We ran RPBE//rev-vdW-DF2 on SiHF3* → SiF3* + H* on Co/Si-terminated CoSi(100) (remark: not checked against measurements) and found that its reaction energy (each species adsorbed separately) is -0.04 eV.

When aqueous-phase Si–O bond scission by H2O, assisted by H3PO4, in the SiF3–OB(OH)2 cluster model of borosilicate glass (3 further explicit waters, etchant at 1 mol/L, associative path) is calculated with ωB97M-V/SMD//B3LYP-D4 (remark: this method missed its lab check), the Gibbs energy of the reactant complex relative to the separated reactants (25 °C) is 19.7 kJ/mol, the Gibbs energy of the first transition state relative to the separated reactants (Si-O forms, 25 °C) is 29.9 kJ/mol, the Gibbs energy of the first intermediate relative to the separated reactants (adduct, 25 °C) is 19.7 kJ/mol, the Gibbs energy of the second intermediate relative to the separated reactants (adduct, 25 °C) is 9.6 kJ/mol, the Gibbs energy of the third intermediate relative to the separated reactants (adduct, 25 °C) is 41.2 kJ/mol and the Gibbs energy of the fourth transition state relative to the separated reactants (Si-O breaks, 25 °C) is 43.1 kJ/mol.

When the ligand transfer Cl* + HCOOH → HCOO* + HCl, which hands HCOO to a top Ni atom (originally bonded to 5 Cl) on NiCl2(10-14) (1.44 nm² cell) is calculated with r2SCAN+rVV10 (remark: this method missed its lab check on barriers; a lower path may exist), the activation barrier (from the adsorbed state) is 1.11 eV, the transition-state energy (relative to the separated reactants) is 0.09 eV, the reverse barrier (from the adsorbed products) is 0.03 eV and the overall barrier (largest rise from any state to a later one, desorption included) is 1.38 eV.

We ran PBE0-D3(BJ)/SMD//B3LYP-D4 on the reaction HF + Si(OH)(OSiH3)2(NHSiH3) → SiH3(OH) + SiF(OH)(OSiH3)(NHSiH3) in aqueous solution (undissociated molecules at 1 mol/L in pure water, no explicit solvent) (remark: checked against only a few measurements; the continuum hydrates HF too weakly) and found that its Gibbs energy of reaction at 25 °C is -26.6 kJ/mol.

When the reaction Si-N + H2O → Si-OH + H-N of one molecule with one Si-N bond in a-SiCN:H with 39 at.% H (modeled as Si36N22C28H54) (at one 1.77 Å bond picked for a low transition state, with the attacked Si bonded to 2 N and 2 C, and the leaving N to 1 H and 2 Si at angles of 116° and 118° to the bond) is calculated with transition-state theory on r2SCAN+rVV10 (remark: not checked against measurements; the glass is a bond-switching model; may be several orders of magnitude too high; leaves out any barrier to the bond's final parting; no tunnelling or back reaction), the log10 of the rate constant in s⁻¹ (once the molecule is beside the bond, 25 °C) is -0.9 and the log10 of the rate per bond in s⁻¹ (in equilibrium with the gas at 1 bar, 25 °C) is -1.2.

When gaseous TiCl4 is calculated with PBE0-D3(BJ), the Ti-Cl distance (centre to ligand) is 2.163 Å, the intrinsic atomic orbital charge on the central Ti is 1.18 e and the Bader charge on the central Ti is 2.06 e.

When C incorporated on the Ge sublattice in zinc-blende Ge0.5Si0.5 in F-43m (ordered model, neutral, 1e20 defects/cm³) is calculated with r2SCAN + T-matrix and Boltzmann transport (remark: this method missed its lab check; the real, disordered material conducts heat much less well), the mean phonon-defect scattering rate from the mass change alone (0.5 THz) is 0.0066 ns⁻¹, the mean phonon-defect scattering rate from the mass change alone (1 THz) is 0.10 ns⁻¹, the mean phonon-defect scattering rate from the mass change alone (1.5 THz) is 0.53 ns⁻¹, the mean phonon-defect scattering rate from the mass change alone (2 THz) is 1.8 ns⁻¹, the mean phonon-defect scattering rate from the mass change alone (3 THz) is 14 ns⁻¹ and the mean phonon-defect scattering rate from the mass change alone (4 THz) is 57 ns⁻¹.

When the hydrolytic cleavage of the Si-C bond in aqueous Si(CH3)3-CH3 (a cluster representing a low-k OSG dielectric) (3 further explicit waters, in pure water, dissociative path) is calculated with ωB97M-V/SMD//B3LYP-D4 (remark: this method missed its lab check), the Gibbs energy of the reactant complex relative to the separated reactants (25 °C) is 21.8 kJ/mol, the Gibbs energy of the first transition state relative to the separated reactants (Si-C breaks and H transfer, 25 °C) is 216.9 kJ/mol, the Gibbs energy of the intermediate relative to the separated reactants (with the bond broken and nothing in its place, 25 °C) is 207.6 kJ/mol and the Gibbs energy of the product complex relative to the separated reactants (25 °C) is -75.3 kJ/mol.

We ran HSE06 on r2SCAN geometries on Al2O3 in R-3c (corundum-type structure, in tension along [2-1-10], other stresses relaxed) (remark: the same calculation in r2SCAN missed its lab check; in r2SCAN an instability sets in before the peak) and found that its ideal tensile strength (estimated at r2SCAN's peak strain) is 41.0 GPa.

When the band of the C-H stretch of CH2 bonded to C and N (the higher in wavenumber of 2 such; 2 modes per cell) at the reacting site after the step Si-H* + Hf(NEtMe)4 → Si-Hf(NEtMe)3* + HNEtMe on H-saturated Si(100)-2×1 (two H per dimer, one on each Si) (1.2 nm² cell) is calculated with rev-vdW-DF2 (remark: not checked against measurements; the product may have lower forms), the infrared intensity (per cell, field normal to the surface) is 2.2 km/mol.

We ran RPBE//r2SCAN+rVV10 on the removal of one surface atom as AlCl3(g) on initially unpassivated aluminum (100) surface with chlorine adsorbed to an areal density of 6.3 atoms/nm² (1.27 nm² cell) (remark: not checked against measurements; a rebuilt layer, which a real surface needn't reach; an upper bound) and found that its removal energy (at the easiest site found, with any ligands taken from the surface) is 0.35 eV.

We ran HISS on oxygen vacancy with 2 incorporated hydrogen atoms near the interface of amorphous HfO2 on amorphous In3GaZn2O8 (0.5 Å into the amorphous In3GaZn2O8 from interface 2) (remark: one site in one model; the defect moves or rebonds away from this site; a lower structure may be missing; the passivant doesn't stay bonded at the defect; its depth differs with its charge; not checked against measurements) and found that its passivation reaction energy (negative if exothermic) exchanging atoms with H2 molecules (Fermi level at mid-gap of amorphous In3GaZn2O8) is -2.80 eV.

We ran HISS on molecular O2 trapped interstitially in an amorphous In/Ga/Zn oxide, In:Ga:Zn = 1:4:1 (at a site beside a void where it rests at charge 0 as a triplet O2 molecule, with O bonded to no metal, and O bonded to no metal, Fermi level at the conduction band minimum, against O2 gas) (remark: a learned potential made the glass; not checked against measurements, and a related check on crystals missed; without dispersion; one site in one model) and found that its formation energy (charge 0) is 0.78 eV, its formation energy (charge -1) is -0.68 eV and its formation energy (charge -2) is -1.66 eV.

When an O atom (bonded to 3 In and 1 Zn; 2.86 Å from the defect) at an O vacancy holding one H (charge -1; as H on metal; the missing O was bonded to 2 In and 2 Zn; nearest metals Zn at 1.8 Å, In at 2.1 Å, Zn at 2.1 Å, In at 2.4 Å and Ga at 3.3 Å) in a-InGaZnO4 cooled at a rate of 270 × 10¹² K/s is calculated with LAK on r2SCAN geometries (remark: such values missed their lab check; a learned potential made the glass; it may ionize in a larger cell; metals trap two of the electrons, and in HSE06 such forms are almost never as stable as charge +1), the quadrupole coupling C_Q of ¹⁷O is -1.27 MHz.

When the CH3* → CH2* + H* step on the Al-terminated γ-TiAl(110) slab is calculated with r2SCAN+rVV10//rev-vdW-DF2 (remark: the same calculation in rev-vdW-DF2 missed its lab check; the slab's lower magnetic state isn't used), the activation barrier from the adsorbed reactant is 0.94 eV.

We ran hybrid DFT (HSE06) on B and La co-doped wurtzite AlN (8.33% and 8.33% of cation sites, respectively) (stress-free, one quasi-random Al40B4La4N48 cell, single domain) (remark: not checked against measurements) and found that its elastic constant C11 is 306 GPa, its elastic constant C12 is 120 GPa, its elastic constant C13 is 119 GPa, its elastic constant C33 is 323 GPa and its elastic constant C44 is 96 GPa.